Simulation summary

Formula	Symmetry	System	Method	Result	experiment
Gd2MnAlO6	R-3	-	GGA-PBE	unit cell dimension a 5.454 Å; lattice parameter c 12.98 Å; density ρ 7.337 g/cm3; mean distance to the closest neighbouring atom 1.997 Å; minimum first-shell coordination distance d_min of Al 1.914 Å; longest Al bond length in the first coordination shell 1.914 Å	-
zinc manganese oxide ZnMn2O4	Imma, #74	+0.5% biaxial strain in the (001) plane	GGA-PBE	unit cell dimension a 5.895 Å; b-axis lattice constant 6.003 Å; lattice parameter c 8.658 Å; density ρ 5.187 g/cm3; mean distance to the closest neighbouring atom 1.961 Å; minimum first-shell coordination distance d_min of O 1.916 Å	unstrained ZnMn2O4 (hetaerolite, I41/amd): density 5.2 g/cm³
hexagonal BN	-	at 3 GPa	r2SCAN+rVV10	unit cell dimension a 2.495 Å; lattice parameter c 6.189 Å; density ρ 2.471 g/cm3; mean distance to the closest neighbouring atom 1.440 Å; minimum first-shell coordination distance d_min of N 1.440 Å; longest N bond length in the first coordination shell 1.440 Å	BN (hexagonal, P63/mmc) at ambient pressure: density 2.25 g/cm³ (theoretical); BN (hexagonal, h-BN, P63/mmc) at ambient pressure: a = 2.507 Å (297 K)
nickel indium tin oxide NiIn2SnO6	P-6m2, #187	+1.2% biaxial strain in the (0001) plane	GGA-PBEsol	unit cell dimension a 3.546 Å; lattice parameter c 11.47 Å; density ρ 6.684 g/cm3; mean distance to the closest neighbouring atom 2.006 Å; minimum first-shell coordination distance d_min of In 2.164 Å; longest In bond length in the first coordination shell 2.537 Å	-
Li4Ti2SiGeO10	P-4m2, #115	+1.2% biaxial strain in the (001) plane	GGA-PBEsol	unit cell dimension a 6.596 Å; lattice parameter c 4.327 Å; density ρ 3.390 g/cm3; mean distance to the closest neighbouring atom 1.779 Å; minimum first-shell coordination distance d_min of Li 2.040 Å; longest Li bond length in the first coordination shell 2.050 Å	-
Si6C5Ge	Cm, #8	+0.5% biaxial strain in the (001) plane	GGA-PBE	unit cell dimension a 17.12 Å; b-axis lattice constant 3.181 Å; lattice parameter c 5.301 Å; density ρ 3.466 g/cm3; mean distance to the closest neighbouring atom 1.939 Å; minimum first-shell coordination distance d_min of C 1.864 Å	-
yttrium scandium aluminum nitride YScAlN3	Pm, #6	-	r2SCAN meta-GGA	unit cell dimension a 5.621 Å; b-axis lattice constant 3.167 Å; lattice parameter c 7.846 Å; density ρ 4.827 g/cm3; mean distance to the closest neighbouring atom 2.142 Å; conventional-cell β 91.97 degrees	-
cadmium tin selenide CdSnSe2	P-6m2, #187	at 6 GPa	r2SCAN+rVV10	unit cell dimension a 3.841 Å; lattice parameter c 16.96 Å; density ρ 5.963 g/cm3; mean distance to the closest neighbouring atom 2.594 Å; minimum first-shell coordination distance d_min of Se 2.524 Å; longest Se bond length in the first coordination shell 2.726 Å	-
beryllium zinc oxide BeZn2O3	Imm2, #44	-	GGA-PBE	unit cell dimension a 3.030 Å; b-axis lattice constant 9.225 Å; lattice parameter c 4.431 Å; density ρ 5.036 g/cm3; mean distance to the closest neighbouring atom 1.778 Å	-
LaZn5 intermetallic	P6/mmm, #191	-	GGA-PBEsol	unit cell dimension a 5.366 Å; lattice parameter c 4.192 Å; density ρ 7.400 g/cm3; mean distance to the closest neighbouring atom 2.688 Å	a = 5.43, c = 4.23 Å (Zn5Ca type)
Ge2Si	P3m1, #156	-	r2SCAN meta-GGA	unit cell dimension a 3.934 Å; lattice parameter c 19.51 Å; density ρ 4.403 g/cm3; mean distance to the closest neighbouring atom 2.411 Å; minimum first-shell coordination distance d_min of Si 2.392 Å; longest Si bond length in the first coordination shell 2.418 Å	-
HgZnS2	P2	+1.2% uniaxial strain along [001]	GGA-PBEsol	unit cell dimension a 6.785 Å; b-axis lattice constant 3.874 Å; lattice parameter c 9.062 Å; density ρ 6.903 g/cm3; mean distance to the closest neighbouring atom 2.381 Å; minimum first-shell coordination distance d_min of S 2.293 Å	-